Calculated properties

Al4MnO8 (P2_1/c, #14) / HSE06 hybrid DFT / calculated band gap 2.90 eV
Ac4AgGeP3 (R3m), (11-23) surface / r2SCAN+rVV10 / surface energy σ 0.89 J m-2
MnAl12 (Im-3) / r2SCAN meta-GGA / energy gain ΔE of the spin-spiral (SS) state vs. the lowest collinear state 0.0 meV per magnetic atom / fractional lowering of the spin-twist energy by competing exchange 15 % / angular deviation δθ from collinearity for the nearest twisted spin pair in the magnetic spiral 0.00 deg / spin-spiral rotation angle per unit length 0 ° per nm
soddyite (U2SiO8·2H2O) / r2SCAN+rVV10 / bulk modulus B0 65 GPa
Mo2Nb3C (C2/m, #12) / r2SCAN meta-GGA / formation energy from the elements -0.31 eV atom⁻¹
FrNdZnPo3 (Cmcm) / r2SCAN+rVV10 / V/N 39.9 Å³ per atom
FeYN2 (Pnma, #62) / r2SCAN meta-GGA / maximum local magnetic moment 3.08 μ_B / magnetization 0.00 T / E(lowest non-FM order) − E(FM) -352.1 meV per magnetic atom
SnSr3 (P6_3/m, #176) / r2SCAN meta-GGA / ρ 3.96 g/cm3 / E_compound − E_competing phases 79 meV atom⁻¹ / atomisation energy per atom 2.64 eV atom⁻¹ / electronic DOS g(EF) 0.36 per eV per atom
TiZrO3 (R-3m, #166) / r2SCAN+U (remark: the magnetic order is undecided) / magnetic moment per atom 0.00 μB/atom
ZnCu (Pmma, #51), nonmagnetic calculation / r2SCAN meta-GGA / calculated band gap 0.00 eV [experimental value: ZnCu (Pm-3m): band gap 0 eV (metallic, no gap)]
Ir3Ru2Ti3Si2O20 (Cmm2, #35) / r2SCAN+U / shear modulus G 128 GPa / modulus of elasticity 331 GPa
Ba3IrO6 (P63/mmc) / r2SCAN meta-GGA (remark: the magnetic order is undecided) / magnetic moment per atom 0.00 μB/atom